Calculated properties

InGaZnO4 (amorphous, quench rate = 3 K/ps), In atom (bonded to 5 O; 3.89 Å from the defect) at an O vacancy holding two H (charge +2; as one H on metal and a hydroxyl; the missing O was bonded to 1 In, 1 Ga and 1 Zn; nearest metals In at 2.0 Å, Ga at 2.0 Å, Zn at 2.5 Å, Zn at 2.9 Å and Ga at 2.9 Å)
functional: r2SCAN
remark: not checked against measurements; a learned potential made the glass; without the cell's charged background, about 0.2 eV higher per unit of positive charge; with the core hole its sign may differ
ΔE_B(In 1s, initial state) with respect to the pristine-film In average: 0.04 eV
change in the atom's initial-state In 1s binding energy on introducing the defect: 0.04 eV